Simulation summary

## Sr2BiTaO6 [Pmm2], on the lattice of Ba2BiTaO6
DFT-PBEsol results
mean distance to the nearest neighbour: 2.093 Å
mean distance from the Sr site to its 8 nearest neighbours: 2.800 Å